Formula	Symmetry	Theory	Theoretical band gap E_g [eV]
KAlTe2	Immm	DFT-HSE06	2.1